Simulation summary

Formula & Symmetry & Functional & Remark & Energy of formation [eV per atom] \\
\hline
MnCrF5 & C2/c & GGA-PBEsol & - & -2.46 \\
In$_5$GaP$_3$Sb$_3$ & P3m1, trigonal & GGA-PBEsol & - & -0.10 \\
Na$_3$Cu$_3$Zn$_2$NiO$_6$ & P31m, trigonal & GGA-PBEsol & - & -0.91 \\
In4NAsSb2 & P3m1 & HSE & doubtful: it includes the strain energy of another functional's geometry & 0.09 \\
Sr2Pd3CuBi4 & P-4m2 & MS-B86bl & doubtful: it includes the strain energy of another functional's geometry & -0.55 \\
Pb$_2$HgSeTe$_2$ & Imm2, orthorhombic & PET-MAD-S 1.6 (machine-learned potential) & - & -0.38 \\
Co$_3$Ga$_2$B$_2$ & Cmmm, orthorhombic & GGA-PBEsol & - & -0.27 \\
ScS$_2$ & C2/m, monoclinic & HSE & - & -1.74 \\
Sc$_2$YS & R$\bar{3}$m, rhombohedral & r²SCAN & - & -1.03 \\
Ti$_6$RuTeSe & P$\bar{6}$, hexagonal & vdW-DF-cx & doubtful: it includes the strain energy of another functional's geometry & -0.56 \\
Sr$_3$MoS$_6$ & C2/m, monoclinic & r²SCAN & - & -1.47 \\
Gd2Au2In & P4/mbm & MACE-MPA-0 (machine-learned potential) & - & -0.81 \\
Sc$_4$ZrO & C2/c, monoclinic & MACE-MPA-0 (machine-learned potential) & - & -1.03 \\
CoMnNi$_4$ & Pm, monoclinic & HSE & doubtful: it includes the strain energy of another functional's geometry & -0.06 \\
Ta$_2$VS$_2$Se$_4$ & P3m1, trigonal & r²SCAN+rVV10 & - & -0.94 \\
Pd4In & Imma & r²SCAN+rVV10 & - & -0.35 \\
Mo$_8$Cr & I4/mmm, tetragonal & HSE & - & 0.15 \\
Y$_5$SbBi$_4$ & I4/m, tetragonal & vdW-DF3-opt1 & - & -1.06 \\
COSe & R3m & HSE06+D3(BJ) & - & -0.28 \\
L12 PtCo$_3$ & - & LDA & - & -0.02 \\
Ti$_6$GaSi & P$\bar{6}$m2, hexagonal & AM05 & doubtful: it includes the strain energy of another functional's geometry & -0.44 \\
PtN$_2$O$_2$ & R$\bar{3}$m, rhombohedral & rev-vdW-DF2 & - & -0.35 \\
SrFeCr2O8 & P-3m1 & HSE & doubtful: it includes the strain energy of another functional's geometry & -1.83 \\
ZnCd4Se5 & I-4 & WC & doubtful: it includes the strain energy of another functional's geometry & -0.58 \\